DFT results

Task: estimate the DD-PBE0 on HSE06 geometries result for the $\mathrm{Mg_{Ga}}$–$\mathrm{Mg_{Ga}}$ pair in beta-Ga$_2$O$_3$ (charge 0, spin 1, on the Ga site with 4 O at a mean 1.84 Å and the Ga site with 6 O at a mean 2.00 Å, about C1 symmetry, nucleus: Mg with 6 O at 2.01 to 2.13 Å, part of the defect, 2.08 Å from the atom with the most spin).
Answer: quadrupole coupling eQVzz/h of ²⁵Mg -4.56 MHz and net spin on the atom (in its Voronoi cell) -0.004 electrons

Q: What does r2SCAN on HSE06 geometries give for the $\mathrm{Ge_{Si}}$–$\mathrm{Mg_{Si}}$ pair in low quartz (SiO$_2$) (charge -1, spin 1/2, about C1 symmetry, nucleus: Mg with 4 O at 1.83 to 1.97 Å, part of the defect, 1.97 Å from the atom with the most spin) (remark: HSE06, which gave the structure, may spread the hole too far)?
A: The quadrupole coupling eQVzz/h of ²⁵Mg is 16.9 MHz and the net spin on the atom (in its Voronoi cell) is -0.009 electrons.

Task: estimate the PBEsol on HSE06 geometries result for N on O's site next to N on O's site in MgO (Fm-3m) (charge +1, spin 1/2, about D2h symmetry, nucleus: Mg with 4 O at 1.95 to 2.20 Å and 2 N at 1.97 Å, 1.97 Å from the atom with the most spin, mean of 2 alike) (remark: this charge is never the stable one).
Answer: quadrupole coupling eQVzz/h of ²⁵Mg 15.5 MHz and net spin on the atom (in its Voronoi cell) -0.001 electrons

Q: What does DD-PBE0 on HSE06 geometries give for the $\mathrm{Mg_{Si}}$–$\mathrm{Ti_{Si}}$ pair in β-Si$_3$N$_4$ (charge -1, spin 1/2, about C1 symmetry, nucleus: Mg with 4 N at 1.93 to 2.02 Å, part of the defect, 2.02 Å from the atom with the most spin)?
A: The quadrupole coupling eQVzz/h of ²⁵Mg is 8.35 MHz and the net spin on the atom (in its Voronoi cell) is -0.001 electrons.

Task: estimate the HSE06 hybrid DFT result for the $\mathrm{Mg_{Si}}$–$\mathrm{N_{C}}$ pair in 4H-SiC (4H polytype, charge +1, spin 1, on the hexagonal site of C and the quasi-cubic site of Si, about Cs symmetry, nucleus: Mg with 1 N at 2.04 Å and 3 C at 2.13 to 2.14 Å, part of the defect, 2.13 Å from the atom with the most spin).
Answer: quadrupole coupling eQVzz/h of ²⁵Mg -9.25 MHz, field-gradient asymmetry η 0.13, net spin on the atom (in its Voronoi cell) 0.098 electrons, net s spin on the atom (in its PAW sphere) -0.009 electrons, net p spin on the atom (in its PAW sphere) 0.037 electrons and net d spin on the atom (in its PAW sphere) 0.014 electrons

Task: estimate the PBEsol on HSE06 geometries result for Mg on Al's site next to N on O's site in α-Al2O3 (R-3c) (charge +1, spin 1/2, about C1 symmetry, nucleus: Mg with 5 O at 1.85 to 2.22 Å and 1 N at 2.15 Å, part of the defect, 2.15 Å from the atom with the most spin).
Answer: quadrupole coupling eQVzz/h of ²⁵Mg -9.85 MHz and net spin on the atom (in its Voronoi cell) 0.012 electrons

Q: What does PBEsol on HSE06 geometries give for the $\mathrm{Mg_{C}}$–$\mathrm{V_{C}}$ pair in diamond (C) (charge -1, spin 3/2, about C2h symmetry, nucleus: Mg with 6 C at 2.06 to 2.09 Å, part of the defect, 2.08 Å from the atom with the most spin) (remark: the ground state is unsure; not a gapped ground state in this method)?
A: The quadrupole coupling eQVzz/h of ²⁵Mg is 23.0 MHz and the net spin on the atom (in its Voronoi cell) is 0.128 electrons.

Q: What does PBEsol on HSE06 geometries give for Mg on Hf's site next to W on Hf's site in HfZrO4 (Pc) (polar orthorhombic phase, Hf and Zr in alternate (001) planes, charge -2, spin 1, about C1 symmetry, nucleus: Mg with 6 O at 2.07 to 2.30 Å, part of the defect, 3.57 Å from the atom with the most spin) (remark: the sign means little, as η is near 1)?
A: The quadrupole coupling eQVzz/h of ²⁵Mg is -4.54 MHz.

Q: What does HSE06 hybrid DFT give for the $\mathrm{Mg_{Al}}$–$\mathrm{Zn_{Al}}$ pair in wurtzite AlN (charge +1, spin 3/2, about C1 symmetry, nucleus: Mg with 4 N at 1.98 to 2.25 Å, part of the defect, 2.25 Å from the atom with the most spin) (remark: the ground state is unsure)?
A: The quadrupole coupling eQVzz/h of ²⁵Mg is 20.3 MHz, the field-gradient asymmetry η is 0.59, the net spin on the atom (in its Voronoi cell) is 0.038 electrons, the net s spin on the atom (in its PAW sphere) is -0.005 electrons, the net p spin on the atom (in its PAW sphere) is 0.012 electrons and the net d spin on the atom (in its PAW sphere) is 0.007 electrons.